Within LDA, the perovskite phase of SrTiO₃ (epitaxial (111) film, 0% in-plane biaxial strain, P1̄ symmetry, axes apc ≤ bpc ≤ cpc) (remark: not checked against measurements; functionals disagree on whether it's polar; omits the quantum motion that keeps real SrTiO3 non-polar) is found to have a polarization estimated from nominal ionic charges of 0.0 μC cm⁻².

TiO₂:Pb (rutile, 1 Pb_Ti + 1 V_O in 8 f.u.) (most stable ordering identified (Cm), optimized at zero stress, undistorted rutile axes labeled so that a ≤ b) was studied in LDA (remark: not checked against measurements; the rutile cell is partly reconstructed; the cell is polar, so this may be a frozen ferroelectric's response; undoped rutile TiO2 comes out much too soft; includes local shifts around the defects), where its polarization estimated from nominal ionic charges equals 26.5 μC cm⁻².

rutile TiO2 with 2 Al for Ti and 1 O vacancy in 16 formula units (lowest arrangement found, (101) film at +2% biaxial strain, space group P1, the ideal rutile cell's axes) was studied in PBEsol (remark: not checked against measurements; the rutile cell can't hold a distortion that may lower it; for one orientation of the dopants; the cell is polar, so this may be a frozen ferroelectric's response; undoped rutile TiO2 comes out much too soft; includes local shifts around the defects), where its polarization estimated from nominal ionic charges equals 10.9 μC cm⁻².

Within PBEsol, Sr₅Ti₄O₁₃ (Ruddlesden-Popper) ((001) film at +0.5% biaxial strain, space group Cc, the ideal Ruddlesden-Popper cell's axes a ≤ b) (remark: not checked against measurements; functionals disagree on whether it's polar; the cell is polar, so this may be a frozen ferroelectric's response) is found to have a polarization estimated from nominal ionic charges of 7.4 μC cm⁻².

Within PBEsol, TiO₂:Mg (rutile, 1 Mg_Ti + 1 V_O in 8 f.u.) (+2% biaxially strained (001) film, most favorable arrangement found, P1 structure, a ≤ b in the ideal rutile setting) (remark: not checked against measurements; functionals disagree on whether it's polar; the cell is polar, so this may be a frozen ferroelectric's response; undoped rutile TiO2 comes out much too soft; includes local shifts around the defects) is found to have a polarization estimated from nominal ionic charges of 14.1 μC cm⁻².

Within PBEsol, the anatase polymorph of TiO₂ with 1 Y and 1 Ta incorporated substitutionally at Ti sites for every 8 formula units (lowest-energy config. found, stress σ = 0, s.g. P1, ideal anatase axes a ≤ b) (remark: not checked against measurements; the cell is polar, so this may be a frozen ferroelectric's response; includes local shifts around the defects) is found to have a polarization estimated from nominal ionic charges of 5.0 μC cm⁻².

Within PBEsol, a rutile TiO₂/ZrO₂ (100) superlattice (alternating 3 and 3 cation layers, zero stress, space group P2, axes of the ideal rutile cell) (remark: not checked against measurements; the cell is polar, so this may be a frozen ferroelectric's response; undoped rutile TiO2 comes out much too soft) is found to have a polarization estimated from nominal ionic charges of 23.2 μC cm⁻².

Ti-site co-substituted SrTiO₃ perovskite (1 Mg + 2 Ta, 8-f.u. cell) (most stable configuration found, fully relaxed, P1 symmetry, pseudocubic a ≤ b ≤ c) was studied in r²SCAN+rVV10 (remark: not checked against measurements; the cell is polar, so this may be a frozen ferroelectric's response; its symmetry isn't settled; omits the quantum motion that keeps real SrTiO3 non-polar; includes local shifts around the defects), where its polarization estimated from nominal ionic charges equals 5.4 μC cm⁻².

Within LDA, perovskite SrTiO3 with 2 Ga for Ti and 1 O vacancy in 8 formula units (lowest arrangement found, stress-free, space group Pmm2, pseudocubic axes a ≤ b ≤ c) (remark: not checked against measurements; the cell is polar, so this may be a frozen ferroelectric's response; omits the quantum motion that keeps real SrTiO3 non-polar; includes local shifts around the defects) is found to have a polarization estimated from nominal ionic charges of 3.0 μC cm⁻².

Within PBEsol, anatase TiO2 with 2 In for Ti and 1 W for Ti in 8 formula units (lowest arrangement found, stress-free, space group P1, the ideal anatase cell's axes a ≤ b) (remark: not checked against measurements; the cell is polar, so this may be a frozen ferroelectric's response; includes local shifts around the defects) is found to have a polarization estimated from nominal ionic charges of 6.3 μC cm⁻².

Within r²SCAN+rVV10, Sr-site-substituted SrTiO₃ in the perovskite structure (3 Ba per 8 f.u.) (one quasirandom supercell, relaxed to zero stress, Cm, pseudocubic axes chosen so that a ≤ b ≤ c) (remark: not checked against measurements; the cell is polar, so this may be a frozen ferroelectric's response; omits the quantum motion that keeps real SrTiO3 non-polar; includes local shifts around the defects) is found to have a polarization estimated from nominal ionic charges of 16.3 μC cm⁻².

a rutile TiO₂/SiO₂ (101) superlattice (alternating 1 and 1 cation layers, zero stress, space group P21, axes of the ideal rutile cell) was studied in r²SCAN+rVV10 (remark: not checked against measurements; the cell is polar, so this may be a frozen ferroelectric's response; undoped rutile TiO2 comes out much too soft), where its polarization estimated from nominal ionic charges equals 11.2 μC cm⁻².

Within r²SCAN+rVV10, a rutile cell of 8 TiO₂ formula units with 1 Ti replaced with Sc and 1 Li inserted interstitially (lowest-energy configuration in the search, zero-stress geometry, symmetry P1, a ≤ b along the parent rutile axes) (remark: not checked against measurements; functionals disagree on whether it's polar; the cell is polar, so this may be a frozen ferroelectric's response; undoped rutile TiO2 comes out much too soft; includes local shifts around the defects) is found to have a polarization estimated from nominal ionic charges of 4.0 μC cm⁻².

the 8-formula-unit SrTiO₃ perovskite supercell with 3 Y substituted for Sr and 3 Al for Ti (P1, one SQS, σij = 0, pseudocubic frame with a ≤ b ≤ c) was studied in PBEsol (remark: not checked against measurements; the cell is polar, so this may be a frozen ferroelectric's response; omits the quantum motion that keeps real SrTiO3 non-polar; includes local shifts around the defects), where its polarization estimated from nominal ionic charges equals 9.5 μC cm⁻².

Within LDA, rutile-type TiO₂ with 1 In and 1 Sb substituted on the Ti sublattice per 8-formula-unit cell (most stable ordering identified (Cm), optimized at zero stress, undistorted rutile axes labeled so that a ≤ b) (remark: not checked against measurements; the cell is polar, so this may be a frozen ferroelectric's response; undoped rutile TiO2 comes out much too soft; includes local shifts around the defects) is found to have a polarization estimated from nominal ionic charges of 11.4 μC cm⁻².

perovskite BaTiO₃ with 2 La substituting for Ba and 1 Ba vacancy per 8 formula units (most favorable arrangement found, cell and ions relaxed, space group Cm (No. 8), referred to pseudo-cubic axes a ≤ b ≤ c) was studied in PBEsol (remark: not checked against measurements; functionals disagree on how polar it is; the cell is polar, so this may be a frozen ferroelectric's response; includes local shifts around the defects), where its polarization estimated from nominal ionic charges equals 16.9 μC cm⁻².

Within PBEsol, perovskite SrTiO3 with 3 Ba for Sr in 4 formula units (lowest arrangement found, (110) film at +2% biaxial strain, space group Pm, pseudocubic axes a ≤ b) (remark: not checked against measurements; for one orientation of the dopants; the cell is polar, so this may be a frozen ferroelectric's response; omits the quantum motion that keeps real SrTiO3 non-polar; includes local shifts around the defects) is found to have a polarization estimated from nominal ionic charges of 28.2 μC cm⁻².

Ti-site-substituted SrTiO₃ in the perovskite structure (1 Hf per 8 f.u.) (stress-free, space group R3, pseudocubic axes a ≤ b ≤ c) was studied in LDA (remark: not checked against measurements; the cell is polar, so this may be a frozen ferroelectric's response; omits the quantum motion that keeps real SrTiO3 non-polar; includes local shifts around the defects), where its polarization estimated from nominal ionic charges equals 12.5 μC cm⁻².

Ti-site-substituted SrTiO₃ in the perovskite structure (6 Zr per 8 f.u.) (P21, one SQS, σij = 0, pseudocubic frame with a ≤ b ≤ c) was studied in LDA (remark: not checked against measurements; the cell is polar, so this may be a frozen ferroelectric's response; omits the quantum motion that keeps real SrTiO3 non-polar; includes local shifts around the defects), where its polarization estimated from nominal ionic charges equals 5.8 μC cm⁻².

TiO₂ (rutile phase, 8-f.u. supercell, 2 Ti replaced with Zr) (stress-free P1 structure, single quasirandom configuration, undistorted rutile axes chosen so that a ≤ b) was studied in r²SCAN+rVV10 (remark: not checked against measurements; the cell is polar, so this may be a frozen ferroelectric's response; undoped rutile TiO2 comes out much too soft; includes local shifts around the defects), where its polarization estimated from nominal ionic charges equals 9.7 μC cm⁻².

Within r²SCAN+rVV10, rutile-type TiO₂ with 1 Ba and 2 Ta substituted on the Ti sublattice per 16-formula-unit cell (lowest-energy configuration in the search, zero-stress geometry, symmetry P1, a ≤ b along the parent rutile axes) (remark: not checked against measurements; the rutile cell is partly reconstructed; the rutile cell can't hold a distortion that may lower it; the cell is polar, so this may be a frozen ferroelectric's response; undoped rutile TiO2 comes out much too soft; includes local shifts around the defects) is found to have a polarization estimated from nominal ionic charges of 23.0 μC cm⁻².

Within LDA, Ti-site co-substituted SrTiO₃ perovskite (1 Zn + 2 Ta, 4-f.u. cell) (minimum-energy configuration among those sampled, fully optimized, P1̄ symmetry, a ≤ b ≤ c in pseudocubic notation) (remark: not checked against measurements; functionals disagree on whether it's polar; omits the quantum motion that keeps real SrTiO3 non-polar; includes local shifts around the defects) is found to have a polarization estimated from nominal ionic charges of 0.0 μC cm⁻².

anatase TiO2 with 2 La for Ti and 1 O vacancy in 24 formula units (lowest arrangement found, stress-free, space group Pmm2, the ideal anatase cell's axes a ≤ b) was studied in r²SCAN+rVV10 (remark: not checked against measurements; the anatase cell is partly reconstructed; an anion lies between two sites, so this means little; the cell is polar, so this may be a frozen ferroelectric's response; its symmetry isn't settled; includes local shifts around the defects), where its polarization estimated from nominal ionic charges equals 25.0 μC cm⁻².

Within PBEsol, a rutile TiO₂/GeO₂ (110) superlattice (1 and 3 cation planes in turn, stress-free, space group Pmm2, the ideal rutile cell's axes a ≤ b) (remark: not checked against measurements; functionals disagree on whether it's polar; the cell is polar, so this may be a frozen ferroelectric's response; undoped rutile TiO2 comes out much too soft) is found to have a polarization estimated from nominal ionic charges of 2.2 μC cm⁻².

Within PBEsol, a rutile cell of 8 TiO₂ formula units with 2 Ti replaced with Sc and 2 Li inserted interstitially (lowest-energy configuration in the search, zero-stress geometry, symmetry C2, a ≤ b along the parent rutile axes) (remark: not checked against measurements; the cell is polar, so this may be a frozen ferroelectric's response; undoped rutile TiO2 comes out much too soft; includes local shifts around the defects) is found to have a polarization estimated from nominal ionic charges of 14.6 μC cm⁻².

Within LDA, Ti-site-substituted BaTiO₃ in the perovskite structure (6 Hf per 8 f.u.) (one quasi-random cell, stress-free, space group Pmc21, pseudocubic axes a ≤ b ≤ c) (remark: not checked against measurements; the cell is polar, so this may be a frozen ferroelectric's response; its symmetry isn't settled; includes local shifts around the defects) is found to have a polarization estimated from nominal ionic charges of 7.3 μC cm⁻².

Within LDA, Ti-site-substituted SrTiO₃ in the perovskite structure (1 Zr per 4 f.u.) ((001)-oriented film under +2% biaxial strain, space group P1, pseudocubic setting with a ≤ b) (remark: not checked against measurements; for one orientation of the dopants; the cell is polar, so this may be a frozen ferroelectric's response; omits the quantum motion that keeps real SrTiO3 non-polar; includes local shifts around the defects) is found to have a polarization estimated from nominal ionic charges of 22.0 μC cm⁻².

Within LDA, the perovskite phase of KNbO₃ (coherent (001) layer, biaxial misfit strain um = +3%, Amm2 phase, pseudo-cubic axes ordered a ≤ b) (remark: not checked against measurements; the cell is polar, so this may be a frozen ferroelectric's response) is found to have a polarization estimated from nominal ionic charges of 33.0 μC cm⁻².

Within r²SCAN+rVV10, TiO₂ in the rutile structure ((100) film strained 25% of the way to the lattice of RuO2, space group Pnnm, the ideal rutile cell's axes) (remark: not checked against measurements; functionals disagree on whether it's polar; its symmetry isn't settled; undoped rutile TiO2 comes out much too soft) is found to have a polarization estimated from nominal ionic charges of 0.0 μC cm⁻².

Within r²SCAN+rVV10, rutile-type TiO₂ with 2 Al and 1 Mo substituted on the Ti sublattice per 8-formula-unit cell (lowest-energy configuration found, zero stress, space group Imm2, ideal rutile axes a ≤ b) (remark: not checked against measurements; the cell is polar, so this may be a frozen ferroelectric's response; undoped rutile TiO2 comes out much too soft; includes local shifts around the defects) is found to have a polarization estimated from nominal ionic charges of 6.4 μC cm⁻².

a (001) superlattice of perovskite SrTiO3 and CaTiO3 (1 and 1 cation planes in turn, stress-free, space group Pmc21, pseudocubic axes a ≤ b) was studied in PBEsol (remark: not checked against measurements; the cell is polar, so this may be a frozen ferroelectric's response; omits the quantum motion that keeps real SrTiO3 non-polar), where its polarization estimated from nominal ionic charges equals 17.1 μC cm⁻².

Within r²SCAN+rVV10, TiO₂:Al (rutile, 2 Al_Ti + 1 V_O in 8 f.u.) (lowest-energy configuration found, (101) film strained 50% of the way to the MoO₂ lattice, space group P1, ideal rutile axes) (remark: not checked against measurements; the cell is polar, so this may be a frozen ferroelectric's response; undoped rutile TiO2 comes out much too soft; includes local shifts around the defects) is found to have a polarization estimated from nominal ionic charges of 16.1 μC cm⁻².